At the r2SCAN level, Hf4VFe5 (P4/mmm) shows a formation energy of -0.1 eV/atom.

According to r2SCAN, Ti8Sn2C3N3 (P-3m1) has a formation energy of -1.2 eV/atom.

According to r2SCAN, delta-ZrH2 has a formation energy of -0.6 eV/atom. Measurements on ZrH2 (I4/mmm) find a formation enthalpy of -40.4 kcal/mol, or -0.584 eV/atom (single crystal, 298.15 K).

According to r2SCAN+rVV10, K3Po2S (P-62m) has a formation energy of -0.9 eV/atom.